underdense amorphous InGaZnO₄ of density 5.24 g/cm³, In atom (bonded to 6 O at 2.06 to 2.34 Å), quenched, defect-free, sample ID 8 by HSE06 on r2SCAN geometries (remark: such values missed their lab check, which had only other elements; a learned potential made the glass) => ¹¹⁵In quadrupole coupling C_Q (eQV_zz/h) -225 MHz